{"formula": "tetragonal AuPd2Ca3", "sg": "P4/mmm", "case": "(110)-oriented surface, 9.9 Å thin film", "xc": "PET-MAD-S 1.6 (machine-learned potential)", "surface energy per unit area [J/m^2]": 0.8}
{"formula": "orthorhombic BiAg5Pd6", "sg": "Cmmm", "case": "(010)-oriented surface, 6.2 Å thin film", "xc": "PET-OMat-S (machine-learned potential)", "surface energy per unit area [J/m^2]": 1.1}
{"formula": "cubic LaO", "sg": "I-43m", "case": "(001)-oriented surface, 11.1 Å thin film", "xc": "PBEsol", "surface energy per unit area [J/m^2]": 0.6}
{"formula": "rhombohedral Al2CuNi2", "sg": "R3m", "case": "(11-20)-oriented surface, 5.3 Å thin film", "xc": "EAM (force field)", "surface energy per unit area [J/m^2]": 1.5}
{"formula": "tetragonal AlInCu2Te4", "sg": "I-42m", "case": "(100)-oriented surface, 9.1 Å thin film", "xc": "PBEsol", "surface energy per unit area [J/m^2]": 0.6}
{"formula": "monoclinic Zn3MgSeTe3", "sg": "Cm", "case": "(010)-oriented surface, 10.7 Å thin film", "xc": "HSE06", "surface energy per unit area [J/m^2]": 0.2}
{"formula": "orthorhombic NiMo2W3", "sg": "Amm2", "case": "(010)-oriented surface, 9.7 Å thin film", "xc": "r2SCAN+rVV10", "surface energy per unit area [J/m^2]": 3.7}
{"formula": "monoclinic Sc2Sr2O5", "sg": "C2/m", "case": "(110)-oriented surface, 7.7 Å thin film", "xc": "SCAN", "remark": "doubtful: it includes the strain energy of another functional's geometry", "surface energy per unit area [J/m^2]": 1.2}
{"formula": "monoclinic Ba2SiO4", "sg": "P2_1/m", "case": "(010)-oriented surface, 11.4 Å thin film", "xc": "PBEsol", "surface energy per unit area [J/m^2]": 0.6}
{"formula": "monoclinic SnZrO4", "sg": "C2/c", "case": "(001)-oriented surface, 3.8 Å thin film", "xc": "r2SCAN+rVV10", "surface energy per unit area [J/m^2]": 1.2}
{"formula": "orthorhombic MgSrH4", "sg": "Cmc2_1", "case": "(010)-oriented surface, 13.3 Å thin film", "xc": "MACE-MPA-0 (machine-learned potential)", "surface energy per unit area [J/m^2]": 0.5}
{"formula": "D0a Cu3Ti", "case": "(100)-oriented surface, 8.5 Å thin film", "xc": "PET-OMAD-S (machine-learned potential)", "surface energy per unit area [J/m^2]": 1.9}
{"formula": "orthorhombic NbTaTi2O8", "sg": "Immm", "case": "(010)-oriented surface, 9.9 Å thin film", "xc": "SevenNet-0 (machine-learned potential)", "surface energy per unit area [J/m^2]": 1.0}
{"formula": "tetragonal TaNa2RbSe4", "sg": "I-42m", "case": "(100)-oriented surface, 7.5 Å thin film", "xc": "BEEF-vdW", "remark": "doubtful: it includes the strain energy of another functional's geometry", "surface energy per unit area [J/m^2]": 0.2}
{"formula": "monoclinic IrK2Cl2Br4", "sg": "C2/m", "case": "(001)-oriented surface, 11.7 Å thin film", "xc": "WC", "remark": "doubtful: it includes the strain energy of another functional's geometry", "surface energy per unit area [J/m^2]": 0.1}
{"formula": "monoclinic AuPd5", "sg": "C2/m", "case": "(100)-oriented surface, 11.3 Å thin film", "xc": "HSE06", "remark": "doubtful: it includes the strain energy of another functional's geometry", "surface energy per unit area [J/m^2]": 1.3}
{"formula": "TiAuAl", "sg": "I4mm", "case": "(110) surface, 6.2 Å film", "xc": "PBEsol", "surface energy per unit area [J/m^2]": 1.7}
{"formula": "tetragonal PdFe2Ti3", "sg": "P4/mmm", "case": "(110)-oriented surface, 4.1 Å thin film", "xc": "PBEsol", "surface energy per unit area [J/m^2]": 2.3}
{"formula": "orthorhombic SnPb2S3", "sg": "Pmmn", "case": "(010)-oriented surface, 18.6 Å thin film", "xc": "HSE06", "surface energy per unit area [J/m^2]": 0.2}
{"formula": "tetragonal CrW4Ta3", "sg": "P4/mmm", "case": "(110)-oriented surface, 4.5 Å thin film", "xc": "r2SCAN", "surface energy per unit area [J/m^2]": 3.1}
{"formula": "Ba6PtS5", "sg": "C2/m", "case": "(010) surface, 6.7 Å film", "xc": "PET-OMAD-S (machine-learned potential)", "surface energy per unit area [J/m^2]": 0.7}
{"formula": "hcp Ca", "case": "(0001)-oriented surface, 9.6 Å thin film", "xc": "PET-OMAD-S (machine-learned potential)", "surface energy per unit area [J/m^2]": 0.4}
{"formula": "D019 WIr3", "sg": "P63/mmc", "case": "(10-10) surface, 4.8 Å film", "xc": "LDA", "remark": "doubtful: it includes the strain energy of another functional's geometry", "surface energy per unit area [J/m^2]": 3.8}
{"formula": "rhombohedral AlHf2N", "sg": "R-3m", "case": "(11-20)-oriented surface, 4.7 Å thin film", "xc": "PBEsol", "surface energy per unit area [J/m^2]": 2.1}